Computed values

At the DFT (r2SCAN) level, ScSeO in P-1 shows a formation energy of -2.5 eV per atom.